Calculated properties

tungsten disilicide (101) (I4/mmm)/silicon triboride (010) (Imma) stack; r2SCAN+rVV10 with HSE06 band edges (remark: this method failed a lab check: a barrier's change between two metals on one substrate); n-SBH: 1.26 eV; p-SBH: 0.93 eV
Td-WTe2/single-layer tin selenide contact; r2SCAN+rVV10 with HSE06 band edges (remark: this method failed a lab check: a barrier's change between two contacts, against spectra); n-SBH: 1.358 eV; p-SBH: 0.187 eV